PBEsol predicts that ordered Al0.5Ga0.5N in P-4m2, tetragonal has an isotropic aggregate V_S of 4.851 km/s and an elastic Debye temperature θ_D of 723.3 K.
PBEsol predicts that zinc germanium nitride in R-3m, rhombohedral (ε_biax = -1% in the (0001) plane) has an isotropic aggregate V_S of 3.844 km/s and an elastic Debye temperature θ_D of 606.9 K.
PET-OMAD-S (machine-learned potential) gives ordered Mg0.75Cd0.25Te in P-43m, cubic an isotropic aggregate V_S of 1.532 km/s and an elastic Debye temperature θ_D of 159.7 K.
In experiments on unstrained GaAs (F-43m), the transverse speed of sound is 3.35 km/s (300 K). In experiments on unstrained GaAs (zinc blende, F-43m), the Debye temperature is 360 K (calorimetric). PBEsol predicts that zinc blende gallium(III) arsenide (uniaxially strained by -0.5% along [110]) has an isotropic aggregate V_S of 2.850 km/s and an elastic Debye temperature θ_D of 332.9 K.